monoclinic HfO2 (P21/c), lutetium-carbon pair (LuHf–CO), charge +3, at a 3-fold site of O, C1 symmetry, atom: the defect's C, with 2 O and 2 Hf as neighbours / DFT (r2SCAN) (remark: the structure may be metastable in r2SCAN) / single-atom spring constant k_max along the stiffest direction with all other atoms clamped 50.6 eV/Å² / on-site force constant along the intermediate principal axis (all other atoms fixed) 41.7 eV/Å² / on-site force constant along the softest direction (all other atoms fixed) 11.8 eV/Å²